{"formula": "Ir2PtNi", "sg": "I-4m2", "case": "+0.75% biaxial strain in the (001) plane", "xc": "PBEsol", "volume [Å3/atom]": 13.5}
{"formula": "Rh3CuAl4", "sg": "P4/mmm", "xc": "HSE06", "volume [Å3/atom]": 13.1}